Calculated properties

HSE06 predicts that the beryllium–oxygen complex (Be_Ga–O_As) in ZB gallium arsenide (charge -1, spin 1/2, about Cs symmetry, nucleus: Be with 1 O at 1.62 Å and 3 As at 2.32 to 2.47 Å, part of the defect, 3.75 Å from the atom with the most spin) (remark: this charge is never the stable one) has a principal hyperfine value of Be-9, smallest in magnitude of 0.23 MHz, a middle in absolute value of the three ⁹Be principal hyperfine couplings of -0.38 MHz and a ⁹Be hyperfine eigenvalue with the largest magnitude of 0.44 MHz.

HSE06 predicts that the beryllium–vacancy complex (Be_Ga–Va_N) in wurtzite gallium nitride (charge +1, spin 1/2, about C3v symmetry, nucleus: Be with 3 N at 1.71 Å, part of the defect, 3.71 Å from the atom with the most spin) (remark: this charge is never the stable one) has a principal hyperfine value of Be-9, smallest in magnitude of -0.32 MHz, a middle in absolute value of the three ⁹Be principal hyperfine couplings of 0.60 MHz and a ⁹Be hyperfine eigenvalue with the largest magnitude of 0.60 MHz.